Relaxed structures from a DFT study of these cases:
- the reaction Zr(CF3COO)* + F* + CF3COOH(g) → Zr(CF3COO)2* + HF(g) at the added Zr atom (originally bonded to 6 F) on β-ZrF4(100) with one added ZrF4 unit
- the reaction Zr(CF3COO)2* + 2 F* → ZrF2(CF3COO)2(g) at the added Zr atom (originally bonded to 6 F) on β-ZrF4(100) with one added ZrF4 unit
- the reaction Zr* + 4 F* → ZrF4(g) at the added Zr atom (originally bonded to 6 F) on β-ZrF4(100) with one added ZrF4 unit
- the reaction Zr* + 4 F* + 2 CF3COOH(g) → ZrF2(CF3COO)2(g) + 2 HF(g) at the added Zr atom (originally bonded to 6 F) on β-ZrF4(100) with one added ZrF4 unit
- the etch reaction ZrF4(s) + 2 CF3COOH(g) → ZrF2(CF3COO)2(g) + 2 HF(g) of bulk ZrF4 (C2/c)
- the added Zr atom (originally bonded to 6 F) carrying 1 CF3COO (the surface has 1 F fewer) on β-ZrF4(100) with one added ZrF4 unit
- the added Zr atom (originally bonded to 6 F) carrying 2 CF3COO (the surface has 2 F fewer) on β-ZrF4(100) with one added ZrF4 unit

They can include metastable forms and reference structures, such as a clean host or a free molecule. Learned potentials proposed many of the starting structures, and made any amorphous part.

A slab (4 C, 136 F, 4 O and 33 Zr atoms), relaxed in r2SCAN+rVV10 with the first 54 atoms held:
177
Lattice="12.5928 0 0 3.1541 12.1914 0 0 0 35" pbc="T T F"
F 8.293 0.229 6.013
F 3.203 1.425 6
F 3.574 6.325 6.014
F 11.076 7.521 6
F 10.513 4.226 6.604
F 6.764 6.041 6.618
F 5.794 10.322 6.604
F 14.638 12.137 6.617
F 1.495 4.386 6.896
F 9.369 10.482 6.896
F 5.878 0.895 7.079
F 13.751 6.991 7.079
F 4.005 3.724 7.285
F 11.879 9.819 7.285
Zr 4.113 1.719 7.613
Zr 2.83 5.574 7.57
Zr 11.987 7.815 7.613
Zr 10.704 11.67 7.57
F 10.845 2.102 8.087
F 6.126 8.197 8.088
F 8.74 5.354 8.188
F 4.021 11.45 8.188
F 11.486 5.972 8.32
F 6.767 12.068 8.32
F 4.787 5.819 8.4
F 12.66 11.915 8.4
Zr 11.532 0.152 8.48
Zr 10.416 4.125 8.471
Zr 6.812 6.248 8.48
Zr 5.697 10.221 8.471
F 7.436 0.999 9.049
F 2.662 2.151 9
F 2.717 7.094 9.049
F 10.536 8.247 9.001
F 0.376 1.393 9.327
F 5.309 2.244 9.284
F 8.855 3.015 9.265
F 12.305 3.808 9.312
F 6.688 4.335 9.289
F 8.249 7.488 9.327
F 13.182 8.34 9.285
F 4.135 9.111 9.265
F 7.586 9.904 9.312
F 14.561 10.431 9.289
F 2.225 4.56 9.396
F 10.1 10.656 9.396
F 10.72 0.757 10.428
Zr 7.088 2.545 10.386
Zr 1.327 2.974 10.4
F 10.132 5.055 10.414
F 6.001 6.853 10.428
Zr 2.369 8.641 10.386
Zr 9.201 9.069 10.4
F 5.413 11.15 10.414
F 6.206 0.965 11.443
F 11.018 9.442 11.425
F 1.834 1.193 11.453
F 8.642 1.625 11.486
F 3.089 3.349 11.502
F 8.039 4.028 11.467
F 14.065 7.063 11.455
F 9.714 7.302 11.457
F 3.917 7.739 11.508
F 3.315 10.146 11.462
F 8.684 10.733 11.542
F 12.284 2.459 11.557
F 5.622 3.495 11.552
F 13.399 4.646 11.552
F 7.55 8.56 11.551
F 13.51 9.571 11.572
Zr 9.383 5.386 12.337
F 7.493 6.172 12.3
Zr 4.667 11.486 12.349
F 12.225 0.102 12.355
Zr 10.608 1.466 12.365
F 10.301 3.485 12.371
Zr 5.886 7.558 12.364
F 5.574 9.589 12.413
F 5.09 5.698 12.792
F 11.391 5.683 12.792
F 6.674 11.802 12.756
F 12.999 11.775 12.786
F 10.596 11.33 13.038
F 4.621 1.793 13.144
Zr 12.154 9.913 13.136
Zr 4.305 3.812 13.181
F 2.687 5.169 13.168
Zr 13.402 5.986 13.182
F 12.457 7.884 13.219
Zr 8.691 12.095 13.159
F 2.219 7.387 13.928
F 10.416 9.013 13.851
F 1.505 0.63 13.984
F 6.899 1.239 14.043
F 9.289 1.795 13.97
F 13.088 4.024 14.037
F 8.646 4.32 14.011
F 9.351 6.722 13.958
F 4.621 7.927 14.037
F 7.129 7.888 14.021
F 8.342 10.217 14.038
F 3.863 10.415 14.037
F 11.803 1.873 14.07
F 2.669 2.802 14.05
F 6.239 3.633 14.065
F 14.019 9.744 14.127
F 4.854 0.258 15.123
Zr 0.975 2.3 15.145
Zr 7.845 2.744 15.149
F 4.171 4.551 15.118
F 12.828 6.235 15.141
Zr 8.854 8.408 15.096
Zr 3.083 8.814 15.14
F 11.921 10.761 15.113
F 10.784 7.644 15.832
F 9.622 3.124 16.143
F 7.247 9.167 16.137
F 12.712 0.677 16.185
F 8.273 0.912 16.216
F 1.911 3.849 16.247
F 3.556 7.017 16.216
F 13.972 8.219 16.212
F 9.736 9.947 16.239
F 2.591 1.408 16.273
F 6.11 2.282 16.297
F 4.729 9.342 16.315
F 7.48 4.37 16.414
F 8.386 6.912 16.436
F 12.176 3.068 16.502
F 15.059 10.385 16.465
Zr 4.52 1.164 17.04
Zr 11.193 11.186 17.015
Zr 3.358 5.124 17.065
Zr 12.357 7.216 17.082
F 5.414 5.47 17.206
F 12.129 9.361 17.234
F 6.88 11.448 17.202
F 11.504 5.393 17.295
F 6.288 0.003 17.401
F 4.048 3.156 17.416
F 14.063 5.984 17.38
F 13.09 11.767 17.616
Zr 6.106 9.656 17.941
Zr 15.211 11.799 17.914
Zr 10.724 3.442 17.993
Zr 7.351 5.773 17.981
F 6.351 7.579 18.005
F 4.553 11.416 18.059
F 9.216 4.867 18.213
F 10.612 7.604 18.303
F 8.2 9.302 18.385
F 11.786 1.511 18.484
F 9.34 2.282 18.629
F 10.597 10.472 18.841
F 4.465 1.067 18.928
F 3.423 5.248 18.936
F 4.59 9.039 18.92
O 13.121 7.656 19.03
F 8.385 6.999 19.349
F 6.743 4.725 19.413
F 14.808 10.88 19.512
F 11.595 3.996 19.577
Zr 9.624 8.678 19.785
O 6.53 10.594 19.834
C 12.802 8.229 20.103
O 11.695 8.698 20.43
C 7.469 10.885 20.608
F 2.524 8.187 20.66
O 8.581 10.317 20.72
C 13.908 8.288 21.189
F 2.987 0.55 21.299
F 9.421 7.916 21.491
C 7.207 12.022 21.628
F 5.111 0.628 21.73
F 13.821 9.412 21.892
F 13.707 7.249 22.016
F 6.984 11.453 22.823

A slab (4 C, 136 F, 4 O and 33 Zr atoms), relaxed in r2SCAN+rVV10 with the first 54 atoms held:
177
Lattice="12.5928 0 0 3.1541 12.1914 0 0 0 35" pbc="T T F"
F 8.293 0.229 6.013
F 3.203 1.425 6
F 3.574 6.325 6.014
F 11.076 7.521 6
F 10.513 4.226 6.604
F 6.764 6.041 6.618
F 5.794 10.322 6.604
F 14.638 12.137 6.617
F 1.495 4.386 6.896
F 9.369 10.482 6.896
F 5.878 0.895 7.079
F 13.751 6.991 7.079
F 4.005 3.724 7.285
F 11.879 9.819 7.285
Zr 4.113 1.719 7.613
Zr 2.83 5.574 7.57
Zr 11.987 7.815 7.613
Zr 10.704 11.67 7.57
F 10.845 2.102 8.087
F 6.126 8.197 8.088
F 8.74 5.354 8.188
F 4.021 11.45 8.188
F 11.486 5.972 8.32
F 6.767 12.068 8.32
F 4.787 5.819 8.4
F 12.66 11.915 8.4
Zr 11.532 0.152 8.48
Zr 10.416 4.125 8.471
Zr 6.812 6.248 8.48
Zr 5.697 10.221 8.471
F 7.436 0.999 9.049
F 2.662 2.151 9
F 2.717 7.094 9.049
F 10.536 8.247 9.001
F 0.376 1.393 9.327
F 5.309 2.244 9.284
F 8.855 3.015 9.265
F 12.305 3.808 9.312
F 6.688 4.335 9.289
F 8.249 7.488 9.327
F 13.182 8.34 9.285
F 4.135 9.111 9.265
F 7.586 9.904 9.312
F 14.561 10.431 9.289
F 2.225 4.56 9.396
F 10.1 10.656 9.396
F 10.72 0.757 10.428
Zr 7.088 2.545 10.386
Zr 1.327 2.974 10.4
F 10.132 5.055 10.414
F 6.001 6.853 10.428
Zr 2.369 8.641 10.386
Zr 9.201 9.069 10.4
F 5.413 11.15 10.414
F 6.216 0.959 11.447
F 11.03 9.448 11.407
F 3.317 10.156 11.441
F 1.835 1.198 11.453
F 8.645 1.632 11.49
F 3.088 3.347 11.509
F 8.038 4.035 11.462
F 13.396 4.649 11.545
F 14.057 7.066 11.457
F 9.714 7.302 11.461
F 3.917 7.741 11.498
F 12.281 2.464 11.558
F 5.627 3.494 11.556
F 7.549 8.559 11.551
F 13.515 9.568 11.582
F 8.689 10.722 11.563
F 12.225 0.11 12.347
Zr 9.382 5.382 12.338
F 7.493 6.177 12.313
Zr 4.665 11.489 12.342
Zr 10.61 1.464 12.371
F 10.299 3.485 12.381
Zr 5.885 7.561 12.363
F 5.574 9.593 12.411
F 5.093 5.695 12.774
F 11.389 5.679 12.798
F 6.674 11.8 12.756
F 12.997 11.773 12.789
F 10.595 11.334 13.049
F 4.624 1.791 13.126
Zr 12.145 9.908 13.129
Zr 4.309 3.815 13.181
F 2.686 5.167 13.158
Zr 13.402 5.984 13.181
F 12.446 7.884 13.234
Zr 8.686 12.096 13.17
F 10.369 9.012 13.788
F 2.217 7.392 13.918
F 1.512 0.638 13.988
F 9.289 1.79 13.979
F 13.108 3.998 14.016
F 8.629 4.306 14.012
F 9.341 6.703 13.967
F 4.607 7.921 14.007
F 7.129 7.909 14.033
F 3.81 10.431 13.979
F 6.895 1.234 14.06
F 11.807 1.862 14.082
F 2.709 2.803 14.09
F 6.223 3.619 14.091
F 14.006 9.751 14.136
F 8.328 10.234 14.086
F 4.83 0.278 15.129
F 4.177 4.623 15.101
F 12.847 6.195 15.14
Zr 8.868 8.398 15.092
Zr 3.078 8.831 15.125
F 11.912 10.72 15.121
Zr 0.988 2.302 15.154
Zr 7.846 2.735 15.162
F 10.847 7.656 15.728
F 4.833 9.471 16.084
F 12.725 0.681 16.21
F 8.294 0.887 16.224
F 9.626 3.121 16.153
F 1.92 3.872 16.249
F 3.587 7.085 16.218
F 13.961 8.209 16.184
F 7.293 9.127 16.215
F 9.769 9.916 16.243
F 2.586 1.419 16.307
F 6.144 2.255 16.328
F 7.474 4.361 16.43
F 8.402 6.893 16.44
F 12.185 3.094 16.492
F 15.1 10.361 16.51
Zr 3.375 5.162 17.039
Zr 11.21 11.164 17.025
Zr 4.523 1.164 17.061
Zr 12.331 7.232 17.068
F 11.427 5.43 17.248
F 5.442 5.575 17.173
F 6.852 11.449 17.242
F 12.227 9.365 17.281
F 4.089 3.189 17.356
F 14.096 6.031 17.362
F 9.446 12.166 17.405
F 13.116 11.762 17.635
Zr 6 9.643 17.864
Zr 15.22 11.808 17.943
Zr 10.735 3.445 17.981
Zr 7.362 5.773 17.997
F 10.454 7.848 18.094
F 4.574 11.414 18.107
F 9.201 4.832 18.231
F 6.426 7.626 18.16
F 4.293 8.921 18.429
F 11.821 1.545 18.478
F 8.158 9.546 18.489
F 9.381 2.268 18.643
F 10.616 10.414 18.822
F 4.432 1.109 18.94
F 3.482 5.249 18.909
O 12.707 7.184 19.146
F 6.703 4.697 19.384
F 8.434 6.915 19.42
F 11.606 4.09 19.544
F 14.887 11.042 19.623
Zr 9.532 8.705 19.756
O 6.101 10.023 19.971
C 12.114 6.925 20.233
O 10.966 7.259 20.568
F 13.875 5.405 20.739
O 7.772 8.932 21.015
C 6.701 9.572 20.975
F 10.253 9.682 21.206
C 12.966 6.191 21.299
F 13.6 7.134 22.017
F 12.203 5.477 22.116
F 4.891 10.483 22.229
C 6.042 9.834 22.354
F 5.819 8.667 22.963
F 6.87 10.561 23.109

A slab (4 C, 136 F, 4 O and 33 Zr atoms), relaxed in r2SCAN+rVV10 with the first 54 atoms held:
177
Lattice="12.5928 0 0 3.1541 12.1914 0 0 0 35" pbc="T T F"
F 8.293 0.229 6.013
F 3.203 1.425 6
F 3.574 6.325 6.014
F 11.076 7.521 6
F 10.513 4.226 6.604
F 6.764 6.041 6.618
F 5.794 10.322 6.604
F 14.638 12.137 6.617
F 1.495 4.386 6.896
F 9.369 10.482 6.896
F 5.878 0.895 7.079
F 13.751 6.991 7.079
F 4.005 3.724 7.285
F 11.879 9.819 7.285
Zr 4.113 1.719 7.613
Zr 2.83 5.574 7.57
Zr 11.987 7.815 7.613
Zr 10.704 11.67 7.57
F 10.845 2.102 8.087
F 6.126 8.197 8.088
F 8.74 5.354 8.188
F 4.021 11.45 8.188
F 11.486 5.972 8.32
F 6.767 12.068 8.32
F 4.787 5.819 8.4
F 12.66 11.915 8.4
Zr 11.532 0.152 8.48
Zr 10.416 4.125 8.471
Zr 6.812 6.248 8.48
Zr 5.697 10.221 8.471
F 7.436 0.999 9.049
F 2.662 2.151 9
F 2.717 7.094 9.049
F 10.536 8.247 9.001
F 0.376 1.393 9.327
F 5.309 2.244 9.284
F 8.855 3.015 9.265
F 12.305 3.808 9.312
F 6.688 4.335 9.289
F 8.249 7.488 9.327
F 13.182 8.34 9.285
F 4.135 9.111 9.265
F 7.586 9.904 9.312
F 14.561 10.431 9.289
F 2.225 4.56 9.396
F 10.1 10.656 9.396
F 10.72 0.757 10.428
Zr 7.088 2.545 10.386
Zr 1.327 2.974 10.4
F 10.132 5.055 10.414
F 6.001 6.853 10.428
Zr 2.369 8.641 10.386
Zr 9.201 9.069 10.4
F 5.413 11.15 10.414
F 14.059 7.058 11.444
F 11.022 9.44 11.414
F 6.204 0.971 11.451
F 1.839 1.192 11.454
F 8.642 1.628 11.482
F 3.091 3.358 11.497
F 5.618 3.501 11.545
F 8.037 4.032 11.464
F 9.711 7.301 11.455
F 3.919 7.737 11.511
F 3.317 10.141 11.476
F 8.678 10.729 11.548
F 12.29 2.454 11.565
F 13.404 4.641 11.554
F 7.55 8.555 11.553
F 13.512 9.573 11.566
Zr 9.383 5.382 12.333
F 7.489 6.173 12.314
F 12.226 0.096 12.36
Zr 10.607 1.466 12.366
F 10.305 3.485 12.366
Zr 5.89 7.558 12.366
F 5.577 9.589 12.406
Zr 4.669 11.487 12.351
F 5.084 5.704 12.807
F 11.393 5.687 12.777
F 6.673 11.8 12.761
F 13 11.777 12.773
F 10.594 11.335 13.012
F 4.618 1.793 13.149
Zr 12.153 9.92 13.126
Zr 4.303 3.809 13.176
F 2.682 5.173 13.193
Zr 13.398 5.99 13.176
F 12.455 7.892 13.213
Zr 8.689 12.095 13.169
F 10.41 9.015 13.825
F 9.36 6.715 13.949
F 2.225 7.418 13.879
F 1.5 0.626 13.986
F 9.28 1.795 13.963
F 2.643 2.799 14.014
F 6.253 3.627 14.04
F 13.063 4.023 14.035
F 8.655 4.321 14.006
F 7.135 7.909 14.031
F 6.89 1.223 14.068
F 11.794 1.854 14.084
F 4.64 7.943 14.054
F 14.027 9.755 14.115
F 8.345 10.222 14.052
F 3.906 10.409 14.076
F 4.827 0.26 15.129
Zr 0.971 2.307 15.137
F 4.177 4.487 15.122
F 12.846 6.247 15.126
Zr 8.882 8.398 15.083
Zr 3.07 8.804 15.123
F 11.905 10.777 15.082
Zr 7.844 2.753 15.152
F 10.784 7.643 15.814
F 9.624 3.133 16.133
F 3.522 6.96 16.133
F 0.173 0.671 16.211
F 8.261 0.938 16.23
F 1.905 3.84 16.233
F 13.998 8.213 16.211
F 7.32 9.174 16.198
F 9.737 9.935 16.24
F 2.61 1.429 16.26
F 6.093 2.316 16.294
F 7.478 4.379 16.401
F 8.357 6.91 16.409
F 15.057 10.41 16.412
F 12.169 3.062 16.506
F 4.663 9.207 16.489
Zr 4.525 1.196 17.05
Zr 11.179 11.188 17.008
Zr 3.346 5.119 17.056
Zr 12.357 7.233 17.097
F 5.404 5.492 17.151
F 12.162 9.383 17.176
F 6.842 11.473 17.233
F 11.474 5.418 17.281
F 6.261 0.017 17.371
F 14.047 5.959 17.365
F 4.038 3.18 17.459
F 13.097 11.793 17.574
Zr 6.152 9.684 17.921
Zr 15.173 11.802 17.887
Zr 10.711 3.47 17.991
Zr 7.316 5.803 17.967
F 6.213 7.622 18.004
F 4.502 11.23 18.072
F 9.184 4.872 18.214
F 10.625 7.684 18.281
F 11.789 1.498 18.489
F 9.35 2.287 18.629
F 8.091 9.571 18.67
F 10.603 10.48 18.777
F 4.407 1.078 18.925
F 3.452 5.348 18.916
O 13.151 7.661 18.986
F 8.325 7.075 19.208
F 6.701 4.737 19.379
F 14.779 10.795 19.436
F 11.634 3.991 19.551
F 5.584 9.594 19.709
Zr 9.69 8.617 19.903
C 12.911 8.315 20.047
O 11.866 8.883 20.375
F 2.665 8.22 20.463
F 10.08 7.245 21.129
C 14.076 8.311 21.07
O 9.54 10.323 21.246
O 7.907 8.865 21.274
C 8.408 9.935 21.677
F 13.916 7.23 21.848
F 14.056 9.394 21.834
F 7.152 11.885 21.957
C 7.643 10.847 22.652
F 6.636 10.201 23.224
F 8.458 11.314 23.595

A slab (4 C, 136 F, 4 O and 33 Zr atoms), relaxed in r2SCAN+rVV10 with the first 54 atoms held:
177
Lattice="12.5928 0 0 3.1541 12.1914 0 0 0 35" pbc="T T F"
F 8.293 0.229 6.013
F 3.203 1.425 6
F 3.574 6.325 6.014
F 11.076 7.521 6
F 10.513 4.226 6.604
F 6.764 6.041 6.618
F 5.794 10.322 6.604
F 14.638 12.137 6.617
F 1.495 4.386 6.896
F 9.369 10.482 6.896
F 5.878 0.895 7.079
F 13.751 6.991 7.079
F 4.005 3.724 7.285
F 11.879 9.819 7.285
Zr 4.113 1.719 7.613
Zr 2.83 5.574 7.57
Zr 11.987 7.815 7.613
Zr 10.704 11.67 7.57
F 10.845 2.102 8.087
F 6.126 8.197 8.088
F 8.74 5.354 8.188
F 4.021 11.45 8.188
F 11.486 5.972 8.32
F 6.767 12.068 8.32
F 4.787 5.819 8.4
F 12.66 11.915 8.4
Zr 11.532 0.152 8.48
Zr 10.416 4.125 8.471
Zr 6.812 6.248 8.48
Zr 5.697 10.221 8.471
F 7.436 0.999 9.049
F 2.662 2.151 9
F 2.717 7.094 9.049
F 10.536 8.247 9.001
F 0.376 1.393 9.327
F 5.309 2.244 9.284
F 8.855 3.015 9.265
F 12.305 3.808 9.312
F 6.688 4.335 9.289
F 8.249 7.488 9.327
F 13.182 8.34 9.285
F 4.135 9.111 9.265
F 7.586 9.904 9.312
F 14.561 10.431 9.289
F 2.225 4.56 9.396
F 10.1 10.656 9.396
F 10.72 0.757 10.428
Zr 7.088 2.545 10.386
Zr 1.327 2.974 10.4
F 10.132 5.055 10.414
F 6.001 6.853 10.428
Zr 2.369 8.641 10.386
Zr 9.201 9.069 10.4
F 5.413 11.15 10.414
F 6.21 0.955 11.436
F 1.816 1.183 11.443
F 9.704 7.293 11.449
F 8.642 1.644 11.489
F 3.082 3.318 11.513
F 8.029 4.054 11.461
F 13.378 4.65 11.524
F 14.079 7.056 11.459
F 3.916 7.739 11.498
F 10.987 9.46 11.465
F 3.308 10.151 11.468
F 8.689 10.751 11.529
F 12.279 2.458 11.562
F 5.627 3.48 11.569
F 7.556 8.561 11.558
F 13.497 9.562 11.552
Zr 9.376 5.385 12.35
Zr 4.662 11.487 12.347
F 12.208 0.093 12.39
Zr 10.606 1.464 12.372
F 10.292 3.487 12.391
F 7.488 6.191 12.359
Zr 5.885 7.56 12.355
F 5.565 9.581 12.388
F 5.087 5.692 12.753
F 11.39 5.69 12.756
F 6.663 11.799 12.754
F 12.964 11.772 12.751
F 4.598 1.788 13.139
F 2.685 5.146 13.1
Zr 4.31 3.82 13.194
Zr 13.396 5.966 13.151
F 12.508 7.885 13.218
Zr 12.169 9.911 13.17
F 10.562 11.289 13.167
Zr 8.681 12.097 13.154
F 10.461 8.922 13.878
F 8.263 10.156 13.942
F 1.515 0.675 13.962
F 6.885 1.299 13.951
F 9.295 1.766 13.983
F 13.114 4.017 14.015
F 8.622 4.302 14.031
F 9.377 6.738 13.955
F 2.211 7.273 14.006
F 4.58 7.882 13.998
F 14.153 9.718 14.015
F 11.806 1.89 14.077
F 2.716 2.836 14.13
F 6.2 3.659 14.12
F 7.067 7.965 14.055
F 3.935 10.426 14.056
F 4.87 0.212 15.121
F 4.155 4.688 15.115
F 12.69 6.215 15.088
Zr 8.835 8.472 15.057
Zr 3.079 8.789 15.093
F 12.074 10.588 15.12
Zr 0.978 2.308 15.153
Zr 7.828 2.698 15.158
F 9.761 10.214 15.907
F 8.082 6.759 16.087
F 13.906 8.239 16.129
F 12.73 0.65 16.156
F 8.141 0.816 16.16
F 9.605 3.057 16.152
F 10.492 7.721 16.171
F 4.859 9.275 16.169
F 2.57 1.424 16.285
F 6.076 2.239 16.269
F 1.887 3.909 16.264
F 3.565 7.071 16.315
F 7.515 9.206 16.421
F 12.182 3.059 16.506
F 7.466 4.269 16.507
F 15.225 10.258 16.503
Zr 12.334 7.182 17.007
Zr 4.506 1.145 17.064
Zr 3.355 5.133 17.078
F 11.3 5.389 17.12
Zr 11.135 11.122 17.118
F 13.23 11.784 17.111
F 6.791 11.462 17.209
F 4.053 3.172 17.35
F 5.443 5.399 17.367
F 14.046 6.058 17.412
F 12.11 9.32 17.353
F 6.226 0.011 17.545
Zr 7.425 5.921 17.822
Zr 15.11 11.822 17.843
F 6.253 7.636 17.87
Zr 5.925 9.693 17.874
Zr 10.705 3.475 17.98
F 4.491 11.36 18.08
F 9.118 4.865 18.318
F 9.863 9.805 18.33
F 11.742 1.518 18.461
F 8.718 7.404 18.503
F 9.325 2.337 18.656
F 4.281 1.131 18.933
F 12.078 7.247 18.866
F 3.361 5.193 18.953
F 4.625 9.101 19.126
O 11.647 11.547 19.093
F 7.402 9.716 19.201
F 14.618 10.835 19.375
F 11.681 4.034 19.488
O 6.923 5.787 19.808
Zr 9.261 8.842 20.091
C 11.688 10.979 20.231
O 11.179 9.907 20.564
F 10.027 0.557 20.845
C 6.906 6.579 20.816
F 10.166 7.386 20.878
O 7.505 7.641 20.938
C 12.429 11.767 21.343
F 8.708 10.04 21.442
F 4.786 5.816 21.511
C 6.007 6.081 21.974
F 8.349 0.118 22.143
F 13.194 10.955 22.061
F 6.53 4.956 22.475
F 5.923 6.986 22.937

A slab (4 C, 136 F, 4 O and 33 Zr atoms), relaxed in r2SCAN+rVV10 with the first 54 atoms held:
177
Lattice="12.5928 0 0 3.1541 12.1914 0 0 0 35" pbc="T T F"
F 8.293 0.229 6.013
F 3.203 1.425 6
F 3.574 6.325 6.014
F 11.076 7.521 6
F 10.513 4.226 6.604
F 6.764 6.041 6.618
F 5.794 10.322 6.604
F 14.638 12.137 6.617
F 1.495 4.386 6.896
F 9.369 10.482 6.896
F 5.878 0.895 7.079
F 13.751 6.991 7.079
F 4.005 3.724 7.285
F 11.879 9.819 7.285
Zr 4.113 1.719 7.613
Zr 2.83 5.574 7.57
Zr 11.987 7.815 7.613
Zr 10.704 11.67 7.57
F 10.845 2.102 8.087
F 6.126 8.197 8.088
F 8.74 5.354 8.188
F 4.021 11.45 8.188
F 11.486 5.972 8.32
F 6.767 12.068 8.32
F 4.787 5.819 8.4
F 12.66 11.915 8.4
Zr 11.532 0.152 8.48
Zr 10.416 4.125 8.471
Zr 6.812 6.248 8.48
Zr 5.697 10.221 8.471
F 7.436 0.999 9.049
F 2.662 2.151 9
F 2.717 7.094 9.049
F 10.536 8.247 9.001
F 0.376 1.393 9.327
F 5.309 2.244 9.284
F 8.855 3.015 9.265
F 12.305 3.808 9.312
F 6.688 4.335 9.289
F 8.249 7.488 9.327
F 13.182 8.34 9.285
F 4.135 9.111 9.265
F 7.586 9.904 9.312
F 14.561 10.431 9.289
F 2.225 4.56 9.396
F 10.1 10.656 9.396
F 10.72 0.757 10.428
Zr 7.088 2.545 10.386
Zr 1.327 2.974 10.4
F 10.132 5.055 10.414
F 6.001 6.853 10.428
Zr 2.369 8.641 10.386
Zr 9.201 9.069 10.4
F 5.413 11.15 10.414
F 6.203 0.962 11.447
F 1.814 1.186 11.447
F 11.022 9.477 11.402
F 8.642 1.64 11.484
F 3.093 3.32 11.487
F 8.033 4.05 11.461
F 13.38 4.641 11.546
F 14.073 7.066 11.467
F 9.716 7.301 11.455
F 3.925 7.742 11.511
F 13.5 9.575 11.536
F 3.313 10.143 11.477
F 8.701 10.746 11.529
F 12.282 2.452 11.56
F 5.623 3.492 11.553
F 7.563 8.555 11.574
Zr 9.385 5.391 12.344
F 7.494 6.19 12.348
Zr 4.664 11.483 12.348
F 12.212 0.087 12.386
Zr 10.607 1.465 12.363
F 10.303 3.49 12.376
Zr 5.893 7.559 12.371
F 5.58 9.582 12.399
F 6.666 11.822 12.715
F 12.971 11.774 12.746
F 5.086 5.701 12.773
F 11.39 5.7 12.773
F 2.679 5.155 13.088
Zr 12.165 9.908 13.128
F 10.572 11.306 13.144
F 4.598 1.792 13.15
Zr 4.297 3.815 13.165
Zr 13.394 5.979 13.182
F 12.494 7.897 13.223
Zr 8.673 12.084 13.165
F 10.383 8.943 13.716
F 8.187 10.151 13.917
F 1.517 0.649 13.968
F 6.866 1.29 13.967
F 9.29 1.78 13.961
F 8.637 4.303 14.002
F 9.364 6.717 13.986
F 2.229 7.298 13.988
F 4.611 7.911 14.036
F 14.172 9.714 13.983
F 11.808 1.878 14.071
F 2.665 2.824 14.06
F 6.201 3.665 14.079
F 13.091 4.042 14.052
F 7.093 7.9 14.11
F 3.97 10.421 14.088
Zr 8.875 8.484 15.047
F 4.826 0.22 15.127
Zr 0.979 2.294 15.137
Zr 7.821 2.725 15.119
F 4.108 4.623 15.085
F 12.733 6.274 15.12
Zr 3.077 8.804 15.106
F 12.132 10.587 15.092
F 9.796 10.34 15.692
F 10.738 7.874 15.943
F 8.162 0.851 16.105
F 13.895 8.258 16.141
F 0.17 0.647 16.173
F 9.575 3.06 16.159
F 2.602 1.404 16.266
F 6.09 2.287 16.274
F 1.88 3.838 16.273
F 3.511 7.062 16.274
F 7.461 4.37 16.367
F 8.378 6.926 16.372
F 4.807 9.254 16.352
F 7.545 9.271 16.413
F 12.149 3.036 16.471
F 15.162 10.316 16.457
Zr 3.33 5.13 17.042
Zr 11.162 11.156 16.99
Zr 4.523 1.177 17.065
F 11.462 5.4 17.145
F 5.389 5.472 17.14
Zr 12.35 7.236 17.098
F 13.209 11.858 17.184
F 6.215 0.015 17.435
F 4.052 3.189 17.378
F 14.021 5.992 17.354
F 12.183 9.411 17.396
F 6.817 11.477 17.368
Zr 7.321 5.8 17.875
F 6.263 7.61 17.891
Zr 15.125 11.825 17.853
Zr 10.724 3.485 17.957
Zr 6.038 9.671 17.956
F 9.866 9.784 17.975
F 4.465 11.257 18.104
F 9.188 4.887 18.164
F 11.818 1.525 18.48
F 10.707 7.374 18.46
F 9.401 2.323 18.684
F 4.385 1.17 18.947
F 3.417 5.294 18.91
O 13.211 7.698 19.017
O 11.36 11.667 19.029
F 8.342 7.091 19.183
F 7.688 9.563 19.21
F 6.739 4.825 19.369
F 14.58 10.838 19.374
F 11.666 4.091 19.483
F 5.02 9.232 19.481
Zr 9.619 8.667 19.704
F 7.003 1.793 20.003
C 12.832 8.315 20.043
C 10.573 11.666 20.022
O 11.712 8.813 20.29
O 9.856 10.734 20.418
F 2.521 8.316 20.728
C 7.38 0.804 20.817
C 13.875 8.41 21.187
F 8.603 1.071 21.285
F 9.258 8.202 21.492
F 6.534 0.735 21.833
F 13.737 9.546 21.864
F 13.643 7.384 22.021

A molecule (4 C, 8 F, 4 O and 1 Zr atoms), relaxed in r2SCAN+rVV10:
17
pbc="F F F"
Zr -0.558 -0.984 1.24
F 0.219 -2.587 1.866
F -2.096 -0.721 2.303
O -0.534 1.225 0.561
C 0.453 1.369 1.308
C 1.163 2.729 1.443
F 2.45 2.597 1.111
F 0.605 3.641 0.659
F 1.09 3.143 2.712
O 0.915 0.394 1.992
O -1.538 -1.493 -0.608
C -0.462 -1.385 -1.288
C -0.551 -1.65 -2.803
F -0.96 -2.906 -3.011
F 0.626 -1.477 -3.389
F -1.438 -0.816 -3.351
O 0.618 -1.079 -0.746

A molecule (4 C, 8 F, 4 O and 1 Zr atoms), relaxed in r2SCAN+rVV10:
17
pbc="F F F"
Zr -0.417 -0.879 -0.14
F -0.248 -1.705 -1.828
F -1.348 -1.64 1.314
O -0.858 1.248 -0.29
C -2.039 1.018 -0.709
C -2.948 2.228 -0.999
F -3.145 2.913 0.133
F -2.358 3.032 -1.887
F -4.123 1.84 -1.478
O -2.447 -0.151 -0.87
O 1.474 0.02 0.457
C 1.994 -1.12 0.68
C 3.456 -1.16 1.168
F 4.244 -0.572 0.265
F 3.865 -2.408 1.353
F 3.557 -0.493 2.322
O 1.341 -2.171 0.51
